{"compound": "Ge(111):H (1 ML H on the top Ge atoms) after adsorption of 21.7 O per nm²", "system": "A = 1.25 nm² per surface cell", "method": "r2SCAN+rVV10", "remark": "a rebuilt layer, which a real surface needn't reach; from a provisional projection", "avg. ICOHP (Ge–Ge back bonds, intact), before modification, surface Ge binding 3 added O [eV]": -5.31, "mean ICOHP of remaining germanium–germanium back bonds after the modification at surface Ge attached to 3 added O [eV]": -5.62}